DFT results

[rev-vdW-DF2//r2SCAN+rVV10] clean tungsten (110) surface, Si2Cl6 adsorbed on a full inhibitor layer of butanethiol (bound by BuSH → C4H9* + S* + ½ H2; 2.7 per nm²), 1.48 nm² cell (remark: not checked against measurements): non-dissociative adsorption energy (negative if bound) = -0.61 eV
[r2SCAN + Boltzmann transport with a constant mean free path] PdNiP [P-62m, no. 189], r2SCAN structure (remark: this method missed its lab check): Hall carrier density at 295 K from the absolute value of the average Hall coefficient = 5.58 ×10²² cm⁻³, μ_Hall/ℓ (T = 295 K, MFP ℓ in nm) = 0.904 cm²/Vs
[r2SCAN+rVV10] fluorinated (10-10) facet of wurtzite-phase ZnO carrying 11.9 F per square nanometre, ligand transfer F* + GaCl3 → Cl* + GaFCl2, which hands Cl to a top Zn atom (originally bonded to 4 F and 1 O), 1.34 nm² cell (remark: this method missed its lab check on barriers; a higher saddle may lie on the way; a lower path may exist; a surface atom is also pulled from its site; other bonds change too; the barrier may be largely the molecule's release from another site; the product has a lower form; the surface is metastable, as it has a lower form): maximum energy climb along the path through desorption, from any state to a later one = 2.58 eV
[transition-state theory on ωB97M-V//r2SCAN+rVV10] SiOCH model surface of methylated a-SiO2 (2.8 Si-CH3/nm², 1.4 OH/nm²), reaction [C4H11O3Si]* + Ru(tmm)(CO)3 → [C4H11O3Si]Ru(tmm)(CO)2* + CO (Ru(tmm)(CO)3 = tricarbonyl(trimethylenemethane)ruthenium) at a full inhibitor layer of butyltrihydroxysilane (bound by Si(nBu)(OH)3 → SiC4H11O3* + H*; 2.8 per nm²), less one molecule per cell,, 1.45 nm² cell, gas at 10 Pa (remark: not checked against measurements; one patch of a glass that a learned potential made; the slab may have a lower form; with estimated vibrations): log10(k_des/s⁻¹) of the gaseous product at 250 °C = 13.0
[r2SCAN+rVV10] wurtzite-structure AlN with 4.17% of its cation sites occupied by B, (0001) film at +2% biaxial strain, one quasi-random Al46B2N48 cell (remark: not checked against measurements): static dielectric constant perpendicular to c at fixed strain = 8.46, low-frequency dielectric constant for E ∥ c, clamped cell = 9.68
[r2SCAN+rVV10//rev-vdW-DF2] reaction Ru(cymene)(chd)* → Ru(cyclo[C(CH(CH3)2)CHCHC(CH2)CHCH])(chd)* + H* on Ru(0001), chd: 1,3-cyclohexadiene, cymene: p-cymene (remark: this method puts whole depositions too far uphill): reaction energy with each species adsorbed separately = -3.14 eV
[r2SCAN+rVV10] otherwise H-covered Si(001)-2×1 with rebonded SB steps, reaction Si2H5* + H* → SiH2* + SiH4(g) (elimination from an adsorbed fragment; the group's SiH3 leaves with the other site's H) at two neighbouring rebonded atoms at a step's foot (Si-Si2H5 and Si-H), 4.73 nm² cell: d(Si–H) at the TS (bond formed) = 1.67 angstrom, d(Si–Si) at the TS (bond cleaved) = 2.81 angstrom, d(Si–H) at the TS (bond cleaved) = 1.65 angstrom, lower bound on the imaginary frequency of the transition state = 266 cm^-1
[PBEsol on r2SCAN+rVV10 geometries] tetragonal PbZr0.5Ti0.5O3(001) film (space group P4mm) between two short-circuited SrO-terminated SrRuO3(001) electrodes, 17 cation planes thick, ending in (Zr,Ti)O2, ordered alloy, cubic perovskite SrRuO3 strained to fit the film, abrupt single-domain model (remark: not checked against measurements; sensitive to spin; a band edge is near the Fermi level in r2SCAN+rVV10, so carriers may spill into the film): E_z in the film (+z along the out-of-plane polarization) = -5.4 MV/cm
[transition-state theory on RPBE//r2SCAN+rVV10] a-Al2O3 with an areal fluorine density of 7.2×10¹⁴ cm⁻², ligand transfer F* + AlCl(CH3)2 → Cl* + AlF(CH3)2, which hands Cl to a top Al atom (originally bonded to 2 O and 2 F), 1.11 nm² cell (remark: r2SCAN+rVV10 missed its lab check on barriers; a higher saddle may lie on the way; one patch of a glass that a learned potential made; the products lie above the transition state; the surface is metastable, as it has a lower form): log10 of the surface reaction rate constant in s⁻¹ at 150 °C, from the adsorbed state = 4.0, log10 of the surface reaction rate constant in s⁻¹ at 250 °C, from the adsorbed state = 5.7, log10 of the surface reaction rate constant in s⁻¹ at 350 °C, from the adsorbed state = 6.8
[rev-vdW-DF2] surface reaction C5H5* + O* → cyclo[CCHCHCHCH]* + OH* over Mo(111) (remark: not checked against measurements): reaction energy with each species adsorbed separately = 0.58 eV
[HSE06-D3(BJ)//r2SCAN+rVV10 with a CCSD(T) cluster correction] β-Si3N4(0001) with 6.0 NH2 and 6.0 NH per nm², reaction N-SiH2I* + H → N-SiH2* + HI (ligand's removal by a hydrogen atom; following N-H* + SiH2I2 → N-SiH2I* + HI; the grafted Si is bonded to one NH of the surface), 1.50 nm² cell (remark: not checked against measurements; the saddle may be that of another motion): activation energy from the adsorbed state = 0.13 eV, barrier height measured from the separated reactants = 0.08 eV, ΔE‡_rev (adsorbed products → TS) = 0.07 eV, largest energy rise from any state to any later state along the reaction coordinate, including product desorption = 0.40 eV
[r2SCAN-D4/SMD//B3LYP-D4] Si–O bond cleavage in the low-k organosilicate cluster model Si(CH3)(OH)2–OSiH3 by HF with H3PO4 in aqueous solution, 3 further explicit waters, etchant at 1 mol/L, its parts already together, associative path (remark: this method missed its lab check): complexation free energy at 25 °C (reactant complex minus separated reactants) = 16.3 kJ mol⁻¹, ΔG at 25 °C from the separated reactants to the first transition state (Si–F bond formation with hydrogen transfer) = 56.2 kJ mol⁻¹, Gibbs free energy of the first intermediate (adduct) relative to the separated reactants at 25 °C = 44.0 kJ mol⁻¹, relative free energy at 25 °C of the adduct formed as the second intermediate, with the sum of the isolated reactants set to zero = 56.9 kJ mol⁻¹, Gibbs free energy of the product complex relative to the separated reactants at 25 °C = 9.4 kJ mol⁻¹
[HISS] regular Zn-O bond near the a-HfO2/a-InGaZn4O7 interface, 0.2 Å into the amorphous HfO2 from interface 1, total charge 0, reaction: Zn-O + H2 → Zn-H + H-O (remark: one path at one site in one model; an end point may not be fully relaxed; not checked against measurements): reverse barrier = 1.05 eV
[optB88-vdW//rev-vdW-DF2] adsorbed CH3 on Si-terminated NbSi2(10-12) (remark: the same calculation in rev-vdW-DF2 missed its lab check): ΔE_ads (negative for stable adsorption) = -2.48 eV, formation energy relative to CH4(g) and H2(g) = -0.07 eV
[DD-PBE0 on HSE06 geometries] zinc-blende Si0.5Ge0.5, point defect Va_Ge, an ordered alloy, charge -3, spin 1/2, about C2v symmetry, nucleus: Si with 3 Ge at 2.44 to 2.46 Å, 3.1 Å from the atom with the most spin, mean of 2 alike (remark: a lower, rearranged state exists; the state is in doubt; rough, as it's sensitive to the k-mesh; the isotropic part lacks core polarization): Si-29 contact hyperfine constant = 21.5 MHz, anisotropic HF interaction constant b for ²⁹Si (defined by A∥ = a + 2b) = 0.11 MHz
[r²SCAN] coincidence interface of Al(111) with N-terminated TiN(111), matched at 13:12 surface cells, rotated by 16.1°, TiN strained by -1.7% and -1.7% (remark: an idealized interface; the clean interface may be only metastable): lowest formation energy of an interfacial Al vacancy (against bulk Al) = 0.26 eV, lowest formation energy of an interfacial Al interstitial (against bulk Al) = 2.78 eV
[r²SCAN] amorphous In-Ga-Zn oxide (In:Ga:Zn = 3:1:1), O atom (bonded to 1 In and 3 Zn; 3.08 Å from the defect) at interstitial H (charge +1; as a hydroxyl; nearest metals Zn at 2.4 Å, Zn at 2.4 Å, In at 2.6 Å, Zn at 2.8 Å and Zn at 2.9 Å) (remark: not checked against measurements; a learned potential made the glass; without the cell's charged background, about 0.2 eV higher per unit of positive charge; with the core hole its sign may differ): initial-state O 1s core-level binding energy shift relative to the O average in the defect-free film = 0.07 eV, initial-state chemical shift of the O 1s XPS binding energy from the same atom's defect-free value = 0.25 eV
[RPBE] a Si dangling bond (backed by three Si) near the interface of SiO2 on Si(001), 0.7 Å into the Si from interface 2, total charge 0, reaction: Si• + H2 → Si-H + H (remark: one path at one site in one model; the released atom ends up bonded, not free; an end point may not be fully relaxed; the same calculation in HSE06 missed its lab check): energy of the initial state with respect to the neutral dangling bond plus free H2 = 0.19 eV, energy of the final state with respect to the neutral dangling bond plus free H2 = 0.42 eV, reaction energy referenced to isolated reactants, with the products fully separated = 1.36 eV
[HSE06+rVV10 on r2SCAN+rVV10 geometries] Pt (single atom) / free-standing pristine 1L 1T-HfSe2 (remark: the same calculation in r2SCAN+rVV10 missed its lab check; may not be converged): E_ads at the most favorable site, referenced to the isolated atom, positive for binding = 4.33 eV, E_TS − E_free atom for penetration through the sheet = -2.90 eV
[ωB97M-V/C-PCM//B3LYP-D4] W-O bond breaking by HF2⁻(aq) in WO3 modeled as a WO2(OH)-OWO2OH cluster, 3 further explicit waters, etchant at 1 mol/L, an alternative to the lowest path found, a path on which the metal first binds the new group (remark: this method missed its lab check; the metal has fewer neighbors than in many solids, so may react far more easily than its film; the metal may hold too few waters; ωB97M-V's barriers on metals are below measured ones; forms with a further bridge, which can be much lower, were left out): Gibbs energy of activation at 25 °C taken as the largest increase from the reactants or any preceding minimum = 51.5 kJ mol⁻¹
[r2SCAN+rVV10] antipolar orthorhombic (Pbca) HfO2 doped with 6.25 cat.% Dy, charge-compensated by oxygen vacancies on 1.56% of the O sites, stress-free, one quasi-random Hf30Dy2O63 cell: effective CN of Dy = 6.9, mean interatomic distance from Dy to its bonded neighbors = 2.293 angstrom, effective CN of Hf = 6.7, mean interatomic distance from Hf to its bonded neighbors = 2.127 angstrom, effective CN of O = 3.4, mean interatomic distance from O to its bonded neighbors = 2.132 angstrom
[GGA-PBEsol] polar orthorhombic Hf0.5Zr0.5O2 (space group 29) with a cation-site Ce fraction of 18.8%, stress-free, one quasi-random Hf13Zr13Ce6O64 cell, single domain, axis 1 the long one and 3 along the polarization as counted from fluorite (remark: not checked against measurements): stiffness coefficient C44 = 75 GPa, stiffness coefficient C55 = 70 GPa, stiffness coefficient C66 = 101 GPa
[rev-vdW-DF2//r2SCAN+rVV10] H-covered Al(100) at a coverage of 6.3 H atoms/nm², starting from the clean surface, 1.27 nm² cell (remark: r2SCAN+rVV10 missed its lab check on level shifts): E_vac − E_F = 4.37 eV, work function shift with respect to the unmodified surface = -0.07 eV
[harmonic free energies on optB88-vdW//rev-vdW-DF2] layer of Cl adatoms on the (110) surface of CoSi2 with mixed Co-Si termination, 1.21 nm² cell (remark: not checked against measurements; rough, and ignores reactions): steady coverage at thermodynamic equilibrium under 10 Pa Cl2 at 200 °C = 9.9 per nm², steady coverage at thermodynamic equilibrium under 10 Pa Cl2 at 300 °C = 9.9 per nm², steady coverage at thermodynamic equilibrium under 10 Pa Cl2 at 400 °C = 9.9 per nm²